DFT results

With r²SCAN+rVV10, we obtain for rhombohedral Al2O3(01-12) covered by Ag(110), coincidence cell 2 (remark: this method failed a lab check: work of separation) a work per unit area to separate the interface into two free surfaces of 0.807 J/m².